Simulation summary

Task: estimate the r2SCAN meta-GGA result for vacancy-mediated migration of Pt in HfB2 (P6/mmm) (Hf-site substitutional–vacancy pair, vacancy also on the Hf site) (remark: not checked against measurements; may not be converged with the cell's size).
Answer: solute-vacancy binding energy (positive if they attract) 0.47 eV

Q: What does RPBE//rev-vdW-DF2 give for C2H5 on Ir(111) with 11.6 preadsorbed F atoms per nm² (surface cell area 1.03 nm²) (remark: the same calculation in rev-vdW-DF2 missed its lab check on clean surfaces)?
A: The formation energy (against CH4(g) and H2(g)) is 1.42 eV and the change in adsorption energy from the clean surface (positive if weaker) is -0.15 eV.

Task: estimate the rev-vdW-DF2//r2SCAN+rVV10 result for Sn(NMe2)4 adsorbed on bare Cu2O(111) (coverage 0.81 per nm², intact) (remark: not checked against measurements).
Answer: adsorption energy (negative if bound) -3.15 eV

Task: estimate the optB88-vdW on rev-vdW-DF2 geometries result for an ordered monolayer of the thiol C6HF5S (R-SH → RS* + H*, R = pentafluorophenyl, H* on a surface anion) on bare rutile SnO2(110) (remark: this kind of calculation missed its lab check; sensitive to the slab's thickness).
Answer: packing density with the lowest energy per molecule (out of 1.86, 2.33 and 3.11) 1.86 molecules/nm²

Q: What does rev-vdW-DF2//r2SCAN+rVV10 give for the reaction O-H* + MgCp2 → O-Mg(C5H5)* + CpH (first ligand exchange) on hydroxylated m-HfO2(-111) (2.3 terminal OH nm⁻², 2.3 bridging OH nm⁻²) (1.31 nm² supercell) (remark: r2SCAN+rVV10 missed its lab check on barriers; a higher saddle may lie on the way; a lower path may exist; other bonds change too)?
A: The transition-state energy (relative to the separated reactants) is -0.91 eV and the reverse barrier (from the adsorbed products) is 0.89 eV.

Task: estimate the r2SCAN meta-GGA result for cleavage on the (110) plane of BaTiO3 (P4mm) (tetragonal perovskite, cut dividing one atomic layer between the two sides, O outermost on both) (remark: not checked against measurements; in r2SCAN the structure is unstable, or nearly so, even before it's strained; this cut was chosen for its relaxed work, and a flat one may break fewer bonds).
Answer: rigid work of separation (both faces together, unrelaxed) 4.36 J/m², peak traction (in rigid separation) 28.9 GPa, opening at the peak traction 0.55 Å and rigid work of separation per broken bond 1.05 eV

Task: estimate the PBE0-D3(BJ)/SMD//B3LYP-D4 with no outer waters result for the aqueous conversion of [Sr(C3H3O4)(H2O)6]⁺ (dodecahedral, singlet, ligand bound by 2 carboxyl O, protonated at carboxyl O) to [Sr(C3H3O4)(H2O)7]⁺ (square antiprismatic, singlet, ligand bound by 1 carboxyl O, protonated at carboxyl O) (balanced by liquid water; ligand, in any protonation state: malonate) (remark: not checked against measurements).
Answer: standard Gibbs energy change at 25 °C 1.6 kJ/mol

Task: estimate the PBEsol ΔSCF on r2SCAN+rVV10 geometries result for a C atom (in a molecule with no bond to the surface; bonded to 4 C) of intact adsorbed tBuCOOH on β-Si3N4(0001) (6.0 NH2/nm², 6.0 NH/nm²) (surface coverage 0.67 nm⁻²) (remark: its lab check passed, but had no case like this).
Answer: core-level C 1s binding energy (from the vacuum level of the adsorbate-free surface, calibrated to one measured line) 289.64 eV

Task: estimate the LAK on r2SCAN geometries result for an O atom (bonded to 1 In and 4 Zn at 2.02 to 2.28 Å) in amorphous indium zinc oxide with an atomic In:Zn ratio of 1:5 (quenched, defect-free, sample ID 5) (remark: such values missed their lab check; a learned potential made the glass; the sign means little, as η is near 1).
Answer: quadrupole coupling C_Q of ¹⁷O -1.52 MHz

Q: What does rev-vdW-DF2 give for the band of the up-and-down vibration of H bonded to three Ru (one mode per cell) at the reacting site after the step RuCp2 → C10H9Ru* + H* (RuCp2 dissociates at a C-H bond of a ring) on Ru(0001) surface with a (2×2) overlayer of O in hcp hollows at 0.25 ML coverage (cell area 1.0 nm²) (remark: such values missed their lab check in r2SCAN+rVV10; the product may have lower forms)?
A: The harmonic wavenumber is 1184 cm-1.

Q: What does ωB97X-D3(BJ) give for the gas-phase protolysis Cu(P(CH3)3)Cp + HI → Cu(P(CH3)3)I + CpH?
A: The H-C distance (new bond in the second product) is 1.11 Å and the H-C Mayer bond order (new bond in the second product) is 0.92.

Task: estimate the PBEsol ΔSCF on r2SCAN geometries result for a Hf atom (bonded to 6 O at 2.04 to 2.23 Å; 2.1 Å from the defect's centre; 3.2 Å into the monoclinic HfO2(010) from the electrode's outer plane) at an O vacancy (4.4 Å into the monoclinic HfO2(010) from the electrode's outer plane) in a stack of metal-insulator-metal stack (monoclinic HfO2(010), Mo(110) electrodes, O excess of 5.6 atoms/nm²) (remark: atoms' shifts narrowly missed their lab check; one small model of the interface; the frozen core made Hf's shifts 21% too large in test molecules).
Answer: core-level Hf 4f binding-energy shift (relative to the same atom without the defect) -0.49 eV, initial-state part of the Hf 4f shift (relative to the same atom without the defect) -0.26 eV and final-state (screening) part of the Hf 4f shift (relative to the same atom without the defect) -0.23 eV

Task: estimate the transition-state theory on r2SCAN+rVV10 with PBEsol's prefactor result for a single Sn adatom on the Mo(100) surface (remark: this method missed its lab check on barriers; the slab's magnetism may be an artefact).
Answer: rate per path of hopping in the easiest direction (25 °C) 2.1e-11 s⁻¹, rate per path of hopping in the easiest direction (100 °C) 9.2e-07 s⁻¹, rate per path of hopping in the easiest direction (250 °C) 0.18 s⁻¹ and rate per path of hopping in the easiest direction (400 °C) 160 s⁻¹

Q: What does binary-encounter-Bethe (BEB) theory on Hartree-Fock orbitals with an ωB97M-V threshold give for gaseous Co(CO)(NO)(OH2) (name: aqua(carbonyl)(nitrosyl)cobalt) (remark: not checked against measurements; its ionization threshold is unsure; Hartree-Fock's electronic state differs from DFT's, so it's rougher; spin-contaminated)?
A: The total electron-impact ionization cross section at 8 eV is 0.0474 Å².

Task: estimate the HSE06-D3(BJ)//r2SCAN+rVV10 with a CCSD(T) cluster correction result for the reaction O-H* + BCl3 + H2O → O-BCl2* + HCl + H2O (first ligand exchange) on hydroxylated α-cristobalite SiO2(101) (single silanols, 4.9 OH/nm²) (1.63 nm² supercell) (remark: not checked against measurements).
Answer: co-adsorption energy of both molecules before reaction (negative if bound) -1.48 eV, reaction energy (from the separated reactants to the separated products) -0.74 eV, reaction energy (from the separated reactants to the adsorbed products, before desorption) -1.32 eV and desorption energy of both gaseous products 0.58 eV

Task: estimate the rev-vdW-DF2 result for Si2Cl6* on Si-terminated C54-TiSi2(111) with 3.7 preadsorbed N(CH3)2* per nm² (surface cell area 1.36 nm²) (remark: this method missed its lab check on clean surfaces).
Answer: adsorption energy (negative if bound) -0.48 eV and change in adsorption energy from the clean surface (positive if weaker) 0.01 eV

Q: What does r2SCAN+rVV10 give for acetylacetone (enol) adsorbed on bare WC(0001), ending in W (non-dissociative adsorption, θ = 1.14 nm⁻²)?
A: The net Bader charge on the adsorbate is -1.34 e and the work function change on adsorption is -1.36 eV.

Task: estimate the PBEsol ΔSCF on r2SCAN geometries result for an O atom (bonded to 3 Zr at 2.09 to 2.11 Å; 2.8 Å from the defect's centre; 4.7 Å into the monoclinic ZrO2(010) from the electrode's outer plane) at interstitial O (4.3 Å into the monoclinic ZrO2(010) from the electrode's outer plane) in a stack of monoclinic ZrO2(010) between TiN(001) electrodes with 5.5 more O per nm² (remark: atoms' shifts narrowly missed their lab check; one small model of the interface; includes a wider rearrangement of the stack; the oxide's binding energies are probably too high).
Answer: core-level O 1s binding energy (from the Fermi level, calibrated to one measured line) 530.33 eV

Q: What does DD-r2SCAN give for a Cr atom occupying an In lattice site in ZB InP (spin state with total moment 2 μB for defect charge +1 and 3 μB for defect charge 0) (remark: may be a broken-symmetry spin state)?
A: The mass-weighted displacement ΔQ between the charge states (+1/0) is 2.38 amu^½ Å and the largest displacement of an atom between the charge states (+1/0) is 0.15 Å.

Task: estimate the HSE06 on r2SCAN geometries result for an In atom (bonded to 5 O; 3.74 Å from the defect) at an O vacancy (charge 0; the missing O was bonded to 3 In and 1 Ga; nearest metals In at 1.9 Å, In at 2.1 Å, In at 2.4 Å, Ga at 2.4 Å and Ga at 3.7 Å) in amorphous multicomponent oxide with In, Ga and Zn cations in a mole ratio of 3:2:1 (remark: such values missed their lab check, which had only other elements; a learned potential made the glass; it may ionize in a larger cell; the sign means little, as η is near 1).
Answer: quadrupole coupling C_Q of ¹¹⁵In -191 MHz

Q: What does LAK on r2SCAN geometries give for Tl-doped Si3Ge (P-4m2, 1.5×10²¹ cm⁻³, 4.17% of Si sites substituted) (long-range-ordered alloy, q = 0 dopant with periodic images, nearest neighbors 2 Si and 2 Ge, r2SCAN lattice of the undoped host, site point group mm2, no SOC) (remark: not checked against measurements; another form is close in energy, and other methods may prefer it)?
A: The shift on doping of the fourth-lowest level into which the valence band edge splits is 0.442 eV and the spectral weight of the fourth-lowest level into which the valence band edge splits is 37 %.

Q: What does r2SCAN+rVV10//rev-vdW-DF2 give for solid C9H18N3O6Sb (SMILES CN(C)C(=O)[O][Sb]([O]C(=O)N(C)C)[O]C(=O)N(C)C) (P21/c phase, molecular solid, 4 formula units in each primitive cell) (remark: the same calculation in rev-vdW-DF2 missed its lab check on differences between like compounds; melting and decomposition are ignored)?
A: The log10 of the vapor pressure in Pa (25 °C) is -8.1, the log10 of the vapor pressure in Pa (125 °C) is -1.4, the log10 of the vapor pressure in Pa (175 °C) is 0.8, the log10 of the vapor pressure in Pa (225 °C) is 2.6 and the sublimation temperature at a vapor pressure of 1 Torr is 485 K.

Q: What does r2SCAN on r2SCAN+rVV10 geometries give for a surface O atom (bonded to Mo of the adsorbate; 0.1 Å above the adsorbate-free surface's top heavy atom) beside intact adsorbed MoF6 on bare (010) face of beta-Ga2O3 (surface coverage 0.73 nm⁻²) (remark: the surface is metastable, as it has a lower form; partly dissociated, with a bond stretched by over 18%; at best metastable, as a reacted form is lower; a bond of the surface opens; less sure, as electrons probably drifted into a level that the hole pulls down)?
A: The Bader charge of O (with the core hole, counting its charge) is -0.61 e.

Q: What does HISS give for an O vacancy near the interface of amorphous Hf0.5Zr0.5O2 on amorphous SiO2 (0.3 Å into the amorphous Hf0.5Zr0.5O2 from interface 1) (remark: one site in one model; a metastable level in HSE06; a lower structure may be missing; the same calculation in HSE06 missed its lab check)?
A: The transition level above valence band of amorphous Hf0.5Zr0.5O2 (+2/+1) is 4.61 eV.